Crystal  System  Theory  Remark  Reaction energy (from the free gas and the empty glass, negative if favourable) [eV]
Si28B6P4O75 glass (a borophosphosilicate with Si, B and P in the atomic proportions 14:3:2)  reaction Si-O + NH3 → Si-NH2 + H-O of one molecule with one Si-O bond, at one 1.65 Å bond picked for a low product, with the attacked Si bonded to 4 O, and the leaving O to 1 P and 1 Si at an angle of 137° to the bond  rev-vdW-DF2 on r2SCAN+rVV10 geometries  the same calculation in r2SCAN+rVV10 missed its lab check on reaction energies; the glass is a bond-switching model  -0.08